Q: What does r²SCAN+SOC give for Ta substituting for Nb in L12 NbRu3 in Pm-3m (1 in 8)?
A: The density of states within about 0.4 eV of the Fermi level is 1.056 states/eV per atom.

Q: What does optB86b-vdW give for Cr₃N₂ in No. 167?
A: The density of states within about 0.4 eV of the Fermi level is 1.020 states/eV per atom.

Task: estimate the HSE12 result for a substitutional manganese impurity at the ruthenium site (MnRu) in fcc ruthenium monohydride (1/16 substitution) (remark: doubtful: the cell isn't fully relaxed).
Answer: density of states within about 0.4 eV of the Fermi level 0.364 states/eV per atom, spin polarisation near the Fermi level -13.64 %, net spin moment of the cell 2.484 μB and largest spin moment on one atom 3.933 μB

Task: estimate the PBE0-1/3 result for CaScInO₄ in No. 36.
Answer: volume 12 Å³/atom

Task: estimate the PBEsol result for NaCu₄Se₂S₂ in No. 156 (remark: doubtful: the cell and its end members may not have kept one structure).
Answer: energy of mixing from NaCu4S4 and NaCu4Se4 in the P-3m1 structure 12.59 meV/atom

Task: estimate the r2SCAN result for the (010) surface plane of PtPd₅GeSi₂ in No. 38 (16.7 Å thick film).
Answer: surface energy 1.5 J/m2

Task: estimate the SCAN+rVV10 result for Bi₂In₂Te₅S in No. 6 (remark: doubtful: the gap is so narrow that the bands may be inverted).
Answer: hole mass (harmonic mean over directions) 0.436 m_e

Task: estimate the r²SCAN+rVV10 result for a substitutional zinc impurity at the gallium site (ZnGa) (5-fold site) in CaNiGa₆ in No. 123 (1/24 substitution) (remark: doubtful: the average over energy may be far from the value at the Fermi level itself, and can even change the other way).
Answer: density of states within about 0.4 eV of the Fermi level 0.259 states/eV per atom

Q: What does HSE06 give for caesium lead triiodide in No. 63?
A: The calculated widest gap near the Fermi level is 3.092 eV and the calculated gap between filled and empty levels is 3.092 eV.

Task: estimate the PBEsol result for a sheet of CoPtSe4 in P2/m (2 layers).
Answer: density of states within about 0.2 eV of the Fermi level 0.685 states/eV per atom

Task: estimate the r2SCAN result for MgMnSe₂ in No. 115.
Answer: volume 26 Å³/atom

Task: estimate the HSE12s result for a neutral phosphorus vacancy defect (VP) (9-fold site) in YRu₆P₄ in No. 187 (33-atom supercell).
Answer: density of states within about 0.4 eV of the Fermi level 0.459 states/eV per atom

Q: What does PBEsol give for RbNaZnS₂ in No. 15?
A: The hole mass (harmonic mean over directions) is 0.880 m_e.

Task: estimate the HSE06 result for the (001) surface plane of K₂HgCl₄ in No. 12 (13.8 Å thick film).
Answer: calculated band gap 4.1 eV

Task: estimate the HSE06 result for the (110) surface plane of beta-cobalt(II) pyroarsenate in No. 12 (9.9 Å thick film) (remark: doubtful: the cells may differ in a second way, such as a distortion that only some of them made, so their differences needn't come from the stated change).
Answer: ionization potential 8.0 eV

Q: What does HSE06 give for the (110) surface of K2NaIrH6 in Fm-3m (8.5 Å film)?
A: The electron affinity is 2.0 eV.

Task: estimate the r2SCAN result for the (110) surface of ScHfZn2 in Fm-3m (9.3 Å film).
Answer: surface energy 1.6 J/m2

Q: What does PBEsol give for Bi2FeAlO6 in R-3 (remark: not the ground state)?
A: The largest spin moment on one atom is 3.899 μB.

Q: What does r²SCAN+D3(BJ)-ATM+SOC give for the (110) surface plane of TaRu₅Si₄ in No. 123 (8.2 Å thick film)?
A: The calculated band gap is 0.0 eV.

Q: What does r²SCAN+D3(BJ) give for Nb₂Mo₂S₇Se in No. 6?
A: The lattice constant a is 5.678 Å, the lattice constant b is 3.277 Å and the lattice constant c is 12.26 Å.

Q: What does r2SCAN give for the (110) surface plane of Zn₂CdS₃ in No. 36 (17.5 Å thick film)?
A: The ionization potential is 6.3 eV.

Q: What does r2SCAN give for Ge substituting for Al (next to 2 Al, 6 Co and 4 Ni) in CoNiAl in I41md (25% Ge)?
A: The lattice constant a is 3.531 Å, the mean distance from the doped site to its 12 nearest neighbours is 2.555 Å and the change in volume per atom is 0.382 %.

Task: estimate the PBEsol result for a substitutional fluorine impurity at the boron site (FB) in AlB2-type titanium diboride in No. 191 (1/16 substitution).
Answer: density of states within about 0.4 eV of the Fermi level 0.233 states/eV per atom

Task: estimate the r2SCAN result for Ca₃Zn₂As₄ in No. 12.
Answer: shortest distance between two atoms 2.478 Å